Simulation summary

crystal, system, functional, remark, average ΔE of reaction over the coverage range from zero to the present coverage [eV]
3.7 I/nm² adsorbed on the initially bare 4H-SiC (11-20) surface, "reaction I(g) → I(surface), 1.07 nm² cell", HSE06//r2SCAN+rVV10, r2SCAN+rVV10 missed its lab check on metals, -2.30
"(2×1) Ge(100) with H on every dimer atom, one each, after 1.6 nm⁻² of the H is displaced by Cl", "reaction H(surface) + 1/2 Cl2(g) → Cl(surface) + 1/2 H2(g), 1.28 nm² cell", rev-vdW-DF2//r2SCAN+rVV10, r2SCAN+rVV10 missed its lab check on metals, -1.60